Simulation summary

At the HISS level, FePdSb₄ in P2₁/c, No. 14 shows a calculated energy band gap of 0.00 eV.

According to vdW-DF-cx, a neutral Hf-on-Ir antisite (11-fold site) in HfIr6Si4 in P-6m2 (33-atom cell) has a density of states within about 0.4 eV of the Fermi energy of 0.372 states/eV per atom.